HSEsol run on zinc-blende AlP finished: volume = 20.3 Å³/atom
PBE run on V₃OS (space group Cmcm, No. 63) finished: E_form = -1.00 eV per atom
r²SCAN+rVV10 run on RhTeCl (space group P2/m, No. 10) (remark: the magnetic order is undecided) finished: max. atomic moment = 0.45 μB, net magnetization = 0.05 T, absolute value of the spin polarization at E_F = 75 %, lowest energy among non-FM spin configurations, referenced to FM = 2.5 meV per magnetic atom
r²SCAN+U run on NaMnWBr₆ (space group P312, No. 149) finished: mass per unit volume = 4.52 g/cm³, energy relative to the most stable decomposition products = 32 meV/atom